{"formula": "bare TiN(100)", "case": "surface Ti atom (bonded to 5 N, and to P of the adsorbate; 0.1 Å below the adsorbate-free surface's top heavy atom) beside intact adsorbed PH3, coverage 0.86 per nm²", "xc": "r2SCAN+rVV10", "minimum Ti–N bond length [Å]": 2.08, "largest bond length d(Ti–N) [Å]": 2.14, "Ti–P bond length to the adsorbate [Å]": 2.63}